## ordered Ga₀.₇₅Al₀.₂₅P₀.₂₅As₀.₇₅ (Amm2), -0.75% biaxial strain in the (001) plane
DD-PBE0 results
calculated electronic band gap: 1.51 eV

## KAsF6 (R-3), on the lattice of KPF6
HSE06+BSE results
lowest direct exciton binding energy: 3.545 eV
lowest optically allowed excitonic transition energy: 5.917 eV
refractive index at 589 nm including excitonic effects: 1.497

## K₂ThCu₂S₄ (C2/m), at 3 GPa
PBEsol results
remark: without LO-TO splitting
highest Γ-point phonon frequency: 323 1/cm

## Ti₄MoPd₃ (P4/mmm)
r2SCAN+SOC results
ΔH_f: -0.45 eV atom⁻¹

## Co₂RhAl (P4/mmm)
HISS results
atomic volume: 12.8 A^3/atom

## TiRuAl₂ (P4/mmm)
PET-OMAD-S (machine-learned potential) results
atomic volume: 14.7 A^3/atom

## Ti₅Cu₃ (P-4m2)
r2SCAN results
ΔH_f: -0.03 eV atom⁻¹

## Li₄OI₂ (I4/mmm)
PET-OMAD-S (machine-learned potential) results
lowest Γ-point phonon frequency excluding acoustic modes (imaginary reported as negative): 87.30 1/cm
mean phonon thermal conductivity κ_ph at a temperature of 300 K: 1.748 W/mK
in-plane (⊥ c) lattice thermal conductivity at 300 K: 2.338 W/mK
κ_ph ∥ c at 300 K: 0.567 W/mK
direction-averaged lattice contribution to the thermal conductivity at 300 K with every element isotopically pure: 1.757 W/mK

## TiPtCu₂ (P4/mmm)
r2SCAN results
lowest Γ-point phonon frequency excluding acoustic modes (imaginary reported as negative): 108.3 1/cm

## Sc4Ga3N7 (R3m), on the lattice of Sc4In3N7
HSE12s results
calculated min. direct gap: 2.494 eV

## Cd3ZnSe4 (P-4m2)
Stillinger-Weber (force field) results
C44: 32.76 GPa
ν (Hill average): 0.273
longitudinal wave velocity of the polycrystalline aggregate: 4.132 km/s
polycrystalline transverse sound velocity: 2.309 km/s
θ_D from elastic constants: 257.2 K

## ScPd2Mg2 (P-3m1)
LDA results
density of states N(E) averaged over approximately E_F ± 0.2 eV: 0.557 states/eV per atom

## Hf4AlPb (I422)
MACE-MPA-0 (machine-learned potential) results
C44: 49.85 GPa
ν (Hill average): 0.344
longitudinal wave velocity of the polycrystalline aggregate: 3.683 km/s
polycrystalline transverse sound velocity: 1.798 km/s
θ_D from elastic constants: 215.7 K

## selenium(IV) oxide (SeO₂) (Ama2)
HSE06 results
calculated electronic band gap: 4.93 eV

## LuSF (Cmcm)
PBEsol results
highest zone-center phonon frequency of the computed cell: 417.0 1/cm

## As2SSe2 (R-3m), +3% biaxial strain in the (0001) plane, other dimensions held
HSE06+D3(BJ) results
calculated electronic band gap: 0.64 eV
experiment: unstrained As2SSe2 (amorphous): optical gap = 1.94 eV